Calculated properties

When the gas-phase formation of Nb(NH2NH)(CH3)2Cl2 and CH4 from Nb(CH3)3Cl2 and N2H4 by protonolysis is calculated with ωB97X-D3(BJ), the Nb-N distance (new bond, first product) is 1.94 Å, the Nb-N Mayer BO (bond formed, product 1) is 1.39, the Hirshfeld charge of Nb in the first product is 0.74 e, the length of the newly formed H–C bond in the second product is 1.10 Å and the BO_Mayer(H–C) of the new bond in product 2 is 1.00.